Computed values

| Compound | Space group | Case | Theory | ω at 50% κ$_{ph}$ accumulation [cm⁻¹] | ω at 90% κ$_{ph}$ accumulation [cm⁻¹] |
|---|---|---|---|---|---|
| YMnAlO5 | Pbam | at 300 K | r2SCAN+U | 88 | 227 |
| Cu2Al3 | P-3m1 | at 300 K | DFT (r2SCAN) | 81 | 149 |